We ran r2SCAN on Cd2MgS3 (P6_3mc, hexagonal) and found that its average volume per atom is 24.5 Å3/atom.

We ran SevenNet-0 (machine-learned potential) on WCo2Ni (I4/mmm, tetragonal) and found that its average volume per atom is 11.8 Å3/atom.

We ran r2SCAN on TiV3 (Cmcm, orthorhombic) and found that its average volume per atom is 14.2 Å3/atom.

We ran PBEsol on CsYHgBr6 (P312, trigonal) (2 GPa) and found that its average volume per atom is 34.3 Å3/atom.